Simulation summary

LAK on r²SCAN geometries predicts that the Ia-3 phase of In2O3 with selenium incorporated at 1.04% of its oxygen sites (4.8×10²⁰ dopants per cm³) (periodic array of neutral dopants, at the undoped r2SCAN lattice, no spin-orbit coupling) (remark: not checked against measurements) has a root-mean-square matrix element for electron scattering by dopants, multiplied by the cell volume, at wavevector transfer 0.54 Å⁻¹ and 0.99 eV from the band edge of 13 eV Å³.